Computed values

## [Hf(C4H3O6)(OH)(H2O)3] in aqueous solution, capped octahedral, singlet, ligand bound by 1 alcohol O and 2 carboxyl O, protonated at alcohol O; ligand, in any protonation state: L-tartrate
ωB97M-V/SMD//B3LYP-D4 with no outer waters results
intrinsic atomic orbital charge on Hf: 1.75 e
intrinsic atomic orbital charge on the L-tartrate ligand: -1.91 e
mean intrinsic atomic orbital charge per water ligand: 0.21 e
intrinsic atomic orbital charge on the hydroxide ligand: -0.48 e
intrinsic atomic orbital charge on the most positive H: 0.448 e